Compound, Symmetry, Method, Energy separation between the two highest valence bands [eV]
C12H17NO2S4, P-1, r2SCAN+rVV10, 0.00
TeOF2, Pnna, r2SCAN+rVV10, 0.29
ScLiCs2At6, Fm-3m, r2SCAN+rVV10, 0.00
VBaSbO6, P-31c, r²SCAN, 0.00
Fr2LiAcCl6, Fm-3m, r2SCAN+rVV10, 0.00
C12H10O4, P-1, r2SCAN+rVV10, 0.20
calcium yttrium gold telluride (CaYAuTe3), Cmcm, r2SCAN+rVV10, 0.00
Ba3(BH4)3(BO3), Cmc21, r²SCAN, 0.00
Rb2LiDyCl6, P21/c, r2SCAN+rVV10, 0.00
TlLi2SbCl6, R-3, r2SCAN+rVV10, 1.67
cesium thallium magnesium chloride (Cs2TlMgCl5), Immm, r2SCAN+rVV10, 0.04
C6H10N4, P21/c, r2SCAN+rVV10, 0.00
CaCsHCl2, P4/mmm, r2SCAN+rVV10, 2.56
barium gold tin sulfide (BaAu2SnS4), I222, r2SCAN+rVV10, 1.30
LuScO3, Pnma, r²SCAN, 0.00
C8H14NO7V, P-1, r2SCAN+rVV10, 0.23
C11H11N5O7, P-1, r2SCAN+rVV10, 0.23
ZrSe2, R-3m, r2SCAN+rVV10, 0.00
C8H5NO6, C2/c, r2SCAN+rVV10, 0.00
ZrNa2PoO6, R-3, r²SCAN, 0.00
Al2CaSiO6, Cc, r²SCAN, 0.00
Na2BaTa2O7, I4/mmm, r²SCAN, 0.00
rubidium platinum telluride (Rb2PtTe2), Immm, r2SCAN+rVV10, 0.15
PdK2I2Br2, Pmm2, r2SCAN+rVV10, 0.03
SnSe (tin selenide), I4/m, r2SCAN+rVV10, 0.33
cesium cerium yttrium selenide (Cs3CeY3Se8), R-3m, r2SCAN+rVV10, 0.00
C10H10AgN3O5, P-1, r2SCAN+rVV10, 0.01
Ba5Bi5O13, C2, r²SCAN, 0.17
thallium aluminum telluride (TlAlTe2), I4/mcm, r2SCAN+rVV10, 0.25
thallium hafnium fluoride (Tl2HfF6), P-3m1, r²SCAN, 0.20
KTlTiF6, P312, r²SCAN, 1.29
Zn(H2PO2)2·H2O, P21/c, r²SCAN, 0.00